Computed values

formula & space group & case & method & remark & transition level above valence band (+2/+1) [eV] & pressure coefficient of the transition level's height above the valence band (+2/+1) [meV/GPa] & pressure coefficient of the transition level's depth below the conduction band (+2/+1) [meV/GPa] \\
\hline
4H-SiC & P63mc & C on Si's site next to C on Si's site, in its lowest form at each charge & HSE06 & not checked against measurements & 0.16 & -4 & 6 \\